First-principles data

Q: What does r²SCAN+rVV10 give for a neutral Ta-on-vanadium antisite defect in hexagonal Ta₃VN₄ in P6̄m2 (32-atom cell)?
A: The computed gap between filled and empty levels is 0.000 eV.

Task: estimate the DFT-HSE06 result for Ni substituting for Ga in Ga2Te5 in I4/m (1 in 8).
Answer: computed gap between filled and empty levels 0.476 eV, net spin moment of the cell 3 μB and largest spin moment on one atom 1.442 μB

Task: estimate the HSE06+D3(BJ) result for a Sb-on-Se substitution (site 2 of 8) in trigonal Hf₂ZrSnSe₈ in P3m1 (1 in 24).
Answer: computed gap between filled and empty levels 0.000 eV

Q: What does OFR2 give for a neutral Pb vacancy (site 6 of 6) in monoclinic Pb₃SnS₃Se in Cm (48-atom cell)?
A: The computed gap between filled and empty levels is 0.000 eV.

Task: estimate the DFT-HSE06 result for a neutral Te-on-Cd antisite defect (site 2 of 4) in triclinic Cd₄Hg₂S₃Te₃ in P1 (24-atom cell).
Answer: computed gap between filled and empty levels 0.182 eV, net spin moment of the cell 0.000 μB and largest spin moment on one atom 0.000 μB

Task: estimate the r²SCAN+D3(BJ) result for a La-on-Sc substitution (14-fold site) in cubic Sc₂Pd in Fd3̄m (1 in 16).
Answer: computed gap between filled and empty levels 0.000 eV

Q: What does revPBE0 give for Fe substituting for Si in monoclinic Cu2SiS3 in Cc (1 in 6)?
A: The computed gap between filled and empty levels is 0.000 eV, the net spin moment of the cell is 4 μB and the largest spin moment on one atom is 3.761 μB.

Task: estimate the DFT-HSE06 result for Br substituting for S (site 2 of 4) in Mg3Zn3S4Te2 in P3m1 (1 in 12).
Answer: computed gap between filled and empty levels 0.000 eV

Task: estimate the DFT (LDA) result for an I-on-Se substitution (site 1 of 4) in triclinic ZrSn₃Se₈ in P1̄ (1 in 16).
Answer: computed gap between filled and empty levels 0.000 eV

Task: estimate the AK13 result for Pd at a substitutional site in trigonal Ge (germanium) in P3̄m1 (1 in 36).
Answer: computed gap between filled and empty levels 0.000 eV

Q: What does DFT-HSE06 give for a neutral Te interstitial in KCuTe in P63/mmc (24-atom cell)?
A: The computed gap between filled and empty levels is 0.899 eV.

Task: estimate the DFT-r2SCAN result for an In-on-Hg substitution in trigonal CsRbCdHgSb₂ in P3m1 (1 in 4) (remark: doubtful: the moment doesn't fit the electron count, so bands are partly filled on this k-mesh).
Answer: computed gap between filled and empty levels 0.000 eV

Task: estimate the LAK result for P substituting for Ge in Si2GeSn in P-3m1 (1 in 8).
Answer: computed gap between filled and empty levels 0.000 eV

Q: What does r²SCAN+D3(BJ) give for a P-on-S substitution (site 5 of 6) in trigonal Mo₂SnS₆ in P3m1 (1 in 24)?
A: The computed gap between filled and empty levels is 0.000 eV.

Q: What does B3PW91 give for Ge substituting for S (site 1 of 2) in 4H-ZnS in P63mc (1 in 16)?
A: The computed gap between filled and empty levels is 0.000 eV.

Task: estimate the evGW0@r²SCAN result for a Pb-on-In substitution in tetragonal Rb₂KInF₆ (1 in 4).
Answer: computed gap between filled and empty levels 3.902 eV

Task: estimate the DFT (LDA) result for hexagonal BaPt in P6₃/mmc.
Answer: computed gap between filled and empty levels 0.000 eV

Task: estimate the DFT-r2SCAN result for a S-on-Cl substitution in monoclinic CsClF₂ in C2/m (1 in 8) (remark: doubtful).
Answer: computed gap between filled and empty levels 0.914 eV

Q: What does DFT-HSE06 give for Si substituting for O (site 3 of 3) in MoO3-II in P21/m (1 in 24)?
A: The computed gap between filled and empty levels is 0.000 eV.

Q: What does DFT-HSE06 give for a Se-on-Cl substitution in trigonal LiBaInCl₆ in P312 (5.56% Se)?
A: The computed gap between filled and empty levels is 2.003 eV, the net spin moment of the cell is 1 μB and the largest spin moment on one atom is 0.658 μB.

Task: estimate the r²SCAN+rVV10 result for a Te-on-Al substitution in tetragonal MgAl₂O₄ (magnesium aluminate) in I4₁/amd (1 in 8).
Answer: computed gap between filled and empty levels 1.014 eV

Q: What does r²SCAN+rVV10 give for orthorhombic CaV₂O₅ in Pmmn (remark: not the ground state)?
A: The computed gap between filled and empty levels is 0.944 eV.

Q: What does DFT-HSE06 give for RbGeVCl6 in P312?
A: The computed gap between filled and empty levels is 2.125 eV and the largest spin moment on one atom is 1.844 μB.

Task: estimate the r²SCAN+D3(BJ)-ATM result for a neutral P vacancy (site 2 of 2) in orthorhombic In₄P₃Sb in Pmm2 (32-atom cell).
Answer: computed gap between filled and empty levels 0.000 eV